First-principles data

crystal; system; method; remark; result
silicon (100) surface (2×1) whose dimers each carry one hydrogen atom and one OH group, with all the groups on the same side of the row; F atom (bonded to Si of the surface) of reacted hexafluorobutadiene (split into C4F5 (on Si) and F (on Si)), adsorbate coverage of 0.85 per nm²; r²SCAN on r²SCAN+rVV10 geometries; other products may be lower; "Bader charge of F (ground state) -0.87 e; Bader charge of F (with the core hole, counting its charge) -0.07 e; adsorbate's gain of Bader electrons with the core hole (which overstates the charge transfer) 0.17"
alpha-quartz O2Si; As incorporated on the Si sublattice neighboring F incorporated on the O sublattice (As_Si–F_O), charge 0, atom: F with 1 Si at 1.58 Å, part of the defect; r2SCAN meta-GGA; -; Bader charge of F (ground state) -0.84 e
clean m-HfO2(-111); "F atom (bonded to S; one of 5 alike) of intact adsorbed SF6, adsorbate coverage of 0.76 per nm²"; r²SCAN on r²SCAN+rVV10 geometries; -; "Bader charge of F (ground state) -0.67 e; range of the initial-state F 1s shifts over the like atoms (highest less lowest) 0.14 eV"